Computed values

formula  symmetry  case  functional  remark  result
Heusler YCu2In  Fm-3m  (110) surface, 9.2 Å film  HISS  doubtful: the cells may differ in a second way, such as a distortion that only some of them made, so their differences needn't come from the stated change  density of states within about 0.2 eV of the Fermi energy 0.359 states/eV per atom
CdHg4Se3Te2  Imm2  -  PET-OMat-S (machine-learned potential)  -  enthalpy of formation -0.24 eV atom⁻¹